DFT results

LDA predicts that neutral Zr_i in ZrGeSb (P4/nmm) (24-atom host supercell, chemical potentials taken from the elemental phases) has a formation energy of 1.84 eV.

PBEsol gives neutral Va_Si (next to 3 Co and 1 Ni) in NiCoV2Si2 (R3m) (24-atom host supercell, chemical potentials taken from the elemental phases) a formation energy of 3.27 eV.